DFT results

monoclinic GaAl3As2Sb2 (Cm, no. 8) / r²SCAN50 / calculated band gap 3.2 eV
tetragonal FeIr2Rh (I-4m2, no. 119), P = 4 GPa / LDA / calculated band gap 0.0 eV
monoclinic W3MoN4 (Pm, no. 6) / HISS+SOC / calculated band gap 0.0 eV
tetragonal Mn2Ni3Cu (P4/mmm, no. 123) / HSEsol (remark: doubtful: it relaxed to a cell whose proportions differ from the given one's by over 8%) / calculated band gap 0.0 eV
cubic CdRhPdZn (F-43m, no. 216), using the MgRhPdZn cell parameters / PBEsol / calculated band gap 0.0 eV
trigonal Sr2LaFe3O9 (P-3m1, no. 164) / r2SCAN / calculated band gap 0.0 eV
bismuthinite (Bi2S3) (Pnma) / HSE06+D3 (remark: doubtful: the k-points may have missed a band edge, or a crossing of bands) / calculated band gap 2.1 eV [experimental value: band gap = 1.3 eV (298 K)]
tetragonal K2TeCl4 (I4/mmm, no. 139) / PBEsol / calculated band gap 1.9 eV
BaCd3Se4 (P63/mmc), on the lattice of BaCa3Se4 / HSE06 / calculated band gap 1.2 eV
tetragonal Zn4Cu4As3P (I4mm, no. 107) / r2SCAN / calculated band gap 0.0 eV
monoclinic Rh2Co3Ni (C2/m, no. 12), under uniaxial strain of +1% in the [001] direction / PBEsol / calculated band gap 0.0 eV
1T-TiS2, under uniaxial strain of -1% in the [11-20] direction / HSE06+D3(BJ) (remark: doubtful) / calculated band gap 0.3 eV [experimental value: unstrained TiS2 (1T, P-3m1): band gap = 0.17 eV]
TaMoCuPt (Pmmm), on the lattice of TaMoIrPt / HSE06 / calculated band gap 0.0 eV
monoclinic Si4Ge2SnC (Cm, no. 8) / sX-LDA / calculated band gap 0.0 eV
SrSnF6 (P312) / DD-r²SCANH / calculated band gap 12.3 eV
orthorhombic In2Ga4AlN7 (Imm2, no. 44) / r2SCAN / calculated band gap 1.2 eV
trigonal Na2CdS2 (P3m1, no. 156) / DD-RSH-CAM / calculated band gap 2.5 eV
monoclinic HfZr2N (C2, no. 5) / r²SCAN+SOC / calculated band gap 0.0 eV
trigonal Cd2Hg2SeTe3 (P3m1, no. 156) / HSE03 / calculated band gap 0.0 eV
tetragonal LaYPd2 (P4/mmm, no. 123), using the LaYAg2 cell parameters / HSE06 / calculated band gap 0.0 eV
orthorhombic MgIr3 (Imm2, no. 44) / HSEsol / calculated band gap 0.0 eV
monoclinic AgSeO3 (P2_1/m, no. 11), under biaxial strain of +4.5% in the (001) plane / HSE06 (remark: doubtful: two programs disagree under PBEsol) / calculated band gap 2.2 eV
rhombohedral SrPbSe2 (R-3m, no. 166), using the BaPbSe2 cell parameters / RS-DDH / calculated band gap 2.1 eV
monoclinic YLu2F3Br6 (C2/m, no. 12), under uniaxial strain of -0.5% in the [001] direction / HSE06+D3(BJ) / calculated band gap 4.8 eV